Crystal & Space group & Case & Method & Lattice parameter a [Å] & b-axis length [Å] & Unit-cell parameter c [Å] & ρ$_{calc}$ [g cm⁻³] & ⟨d$_{NN}$⟩ [Å] & Shortest center-to-vertex distance in the Mg coordination polyhedron [Å] \\
\hline
orthorhombic SrMg$_2$Ti$_2$O$_7$ & Imm2 & external pressure of 8 GPa & r²SCAN & 3.922 & 16.27 & 3.964 & 4.515 & 1.977 & 1.977 \\